At the GGA-PBEsol level, CaZn2GaAl (Imm2) shows a volume of 18.5 Å³/atom.
According to GGA-PBEsol, cubic ordered Sc0.75In0.25N (#221) (uniaxially strained by -1% along [111]) has a volume of 11.5 Å³/atom.
At the LDA level, monoclinic SnCa2GeSe4 (#10) shows a volume of 24.4 Å³/atom.
According to r²SCAN, tetragonal SnIn2ZnN4 (#82) has a volume of 14.5 Å³/atom.
According to PET-OMat-S (machine-learned potential), HfTa2Nb3N6 (P-6m2) has a volume of 11.0 Å³/atom.
At the LDA level, rhombohedral ordered Si2.5Ge1.5C (#160) shows a volume of 16.2 Å³/atom.
At the HSE06 level, tetragonal CuTaTi (#129) (external pressure of 9 GPa) shows a volume of 14.8 Å³/atom.
According to HSE06, monoclinic Ag2NaKC4N4 (#10) has a volume of 21.8 Å³/atom.